Computed values

Calculations on F at the O position (FO) (site 3 of 5) in weberite-type Gd₃O₇Ta (space group C222₁, no. 20) (on 1 of 28 sublattice sites) with PBEsol yield an energy of substitution of 0.19 eV. Calculations on Zr at the Sc position (ZrSc) in In₅PdSc (space group P4/mmm, no. 123) (on 1 of 4 sublattice sites) with SevenNet-l3i5 (machine-learned potential) yield an energy of substitution of 0.32 eV. With rev-vdW-DF2, we obtain for As at the Cd position (AsCd) in rocksalt cadmium sulfide (space group Fm-3m, no. 225) (on 1 of 27 sublattice sites) (remark: doubtful: it includes the strain energy of another functional's geometry) an energy of substitution of 0.86 eV. Calculations on Ca at the Y position (CaY) in Ag₂Si₂Y (space group I4/mmm, no. 139) (on 1 of 5 sublattice sites) with HSE06 yield an energy of substitution of 0.78 eV. Calculations on Cd at the Al position (CdAl) in Al₄Ni₃Pt (space group I4/mmm, no. 139) (on 1 of 16 sublattice sites) with PET-OMAD-S (machine-learned potential) yield an energy of substitution of 1.44 eV. Calculations on Cd at the Al position (CdAl) (site 1 of 2) in Al₃Cu (space group I4/mmm, no. 139) (on 1 of 24 sublattice sites) with PBEsol yield an energy of substitution of 0.44 eV. With PET-OMat-S (machine-learned potential), we obtain for Pt at the Ir position (PtIr) (12-fold site) in HfIr₃Y₂ (space group P4/mmm, no. 123) (on 1 of 27 sublattice sites) an energy of substitution of -0.69 eV. With PBEsol, we obtain for Ti at the Si position (TiSi) in γ-nickel orthosilicate (on 1 of 4 sublattice sites) an energy of substitution of -0.95 eV. Calculations on Pb substituting for Zn in chalcopyrite ZnSiAs2 (space group I-42d) (1 in 10) with revTPSS (remark: doubtful: it includes the strain energy of another functional's geometry) yield an energy of substitution of 2.06 eV. Calculations on Sc at the Zr position (ScZr) in zirconium pentatelluride (ZrTe₅) (space group Cmcm, no. 63) (on 1 of 6 sublattice sites) with vdW-DF-C09 (remark: doubtful: it includes the strain energy of another functional's geometry) yield an energy of substitution of 0.03 eV. With r²SCAN+SOC, we obtain for I substituting for Te in Nb2Te (space group P4/nmm) (1 in 8) (remark: doubtful: it includes the strain energy of another functional's geometry) an energy of substitution of 0.82 eV. Calculations on Ca at the Mg position (CaMg) in ordered Mg₀.₅Hg₀.₅O (space group R-3m, no. 166) (on 1 of 13 sublattice sites) with MACE-MPA-0 (machine-learned potential) yield an energy of substitution of -0.75 eV. With HSE06, we obtain for Nb at the Sc position (NbSc) in LaMg₆Sc (space group P4/mmm, no. 123) (on 1 of 4 sublattice sites) (remark: doubtful: it includes the strain energy of another functional's geometry) an energy of substitution of 1.89 eV. With r²SCAN, we obtain for As at the Te position (AsTe) in Ge₃Se₂Te (space group P2₁/m, no. 11) (on 1 of 8 sublattice sites) (remark: doubtful: it includes the strain energy of another functional's geometry) an energy of substitution of 0.66 eV. Calculations on Sn substituting for In (site 1 of 4) in In4Se3S (space group R3m) (1 in 16) with HSE06+D3(BJ) (remark: doubtful: it includes the strain energy of another functional's geometry) yield an energy of substitution of 1.55 eV. With optB88-vdW, we obtain for Cd at the Al position (CdAl) (next to 8 Al, 2 Nb, 1 Ta and 1 W) in Al₉NbTaW (space group Fmm2, no. 42) (on 1 of 27 sublattice sites) (remark: doubtful: it includes the strain energy of another functional's geometry) an energy of substitution of 0.89 eV.